compound; space group; case; method; remark; result
Si(111) surface covered with adsorbed hydrogen; -; reaction H* + H* → H2(g) (recombinative desorption) at two neighbouring top atoms (Si-H and Si-H), slab model with a 1.15 nm² lateral cell; transition-state theory on RPBE//r2SCAN+rVV10; r2SCAN+rVV10 missed its lab check on barriers; "log k (base 10, s⁻¹), 400 °C -2.6; log k (base 10, s⁻¹), 600 °C 1.2; log k (base 10, s⁻¹), 800 °C 3.6; log k (base 10, s⁻¹), 1000 °C 5.2"
SiI3N(C(CH3)(NCH3))(CH3) adsorbate on Co–Si-terminated CoSi(100); -; -; detailed balance with unit sticking on rev-vdW-DF2; "this method missed its lab check on binding energies; a lower, chelated state may have been missed; some starts fell apart, so it may be short-lived"; "base-10 logarithm of the desorption rate constant in s⁻¹ at 200 °C 0.6; base-10 logarithm of the desorption rate constant in s⁻¹ at 300 °C 4.2; base-10 logarithm of the desorption rate constant in s⁻¹ at 400 °C 6.7"
gas-phase reaction SiMe3(NHEt) → SiHMe3 + HN=CHMe; -; -; ωB97M-V//PBE0-D3(BJ); not checked against measurements; "one-step enthalpy of the transition state relative to the reactants at 298 K 326.3 kJ/mol; one-step activation free energy at 298 K and 1 bar 332 kJ/mol; one-step activation free energy at 500 K and 1 bar 335 kJ/mol; one-step activation free energy at 700 K and 1 bar 338 kJ/mol"
a 6-atom Pd cluster on bare TiN(100); -; unreacted with the surface; r2SCAN+rVV10; "this method missed its lab check; a larger cell may hold a lower, longer shape"; energy of the heaped or upright form less the flat-lying form -0.22 eV
a free-standing (100) film of 6 cation layers cut from β (C2/m) Ga2O3; -; indexed on a 12.2 × 3.0 × 5.8 Å cell, 2×1 cell, with 2 × (O replaced by NH) on each face per 35 Å² cell; LDA on r2SCAN+rVV10 geometries; not checked against measurements; "specific surface energy (mean of both faces, relative to the crystal and free NH3 and H2O at 0 K) 1.02 J/m2; energy relative to the bulk β (C2/m) phase and free NH3 and H2O at 0 K 187.4 meV per cation; surface functionalization energy per O replaced by NH (from the bare film, reactant NH3, byproduct H2O, negative if downhill) 0.270 eV"
elementary step Al(CH2CHCH2)(C2H5)* → Al(CH2CHCH2)* + C2H5* on CoAl(110) with mixed Al/Co termination; -; -; harmonic transition-state theory on rev-vdW-DF2; this method missed its lab check on barriers; "log10 of the forward rate constant in s⁻¹ at 200 °C 2.0; log10 of the forward rate constant in s⁻¹ at 300 °C 3.8; log10 of the forward rate constant in s⁻¹ at 400 °C 5.0; log10 of the backward rate constant in site⁻¹ s⁻¹ at 300 °C and unit coverages 5.4"
Ge substituted at the Ta position in non-crystalline Ru50Ta50; -; mean of the per-site values; r2SCAN meta-GGA; "not checked against measurements; a learned potential made the glass; only 1 site gave a value; sites were chosen for an easy hop of the host's atom"; solute–vacancy binding energy for an adjacent Ta vacancy (positive = attraction) 0.42 eV
monoclinic hafnium oxide; P21/c, #14; boron in an interstitial position, charge +2, spin 1/2, about C1 symmetry, nucleus: O with 4 Hf at 2.11 to 2.26 Å, 3.01 Å from the atom with the most spin; r2SCAN on HSE06 geometries; "this charge is never the stable one; in a test radical the isotropic part was over 25% off the all-electron value"; "¹⁷O Fermi contact term -18.4 MHz; axial component of the ¹⁷O hyperfine tensor, (A∥ − A_iso)/2 -6.95 MHz"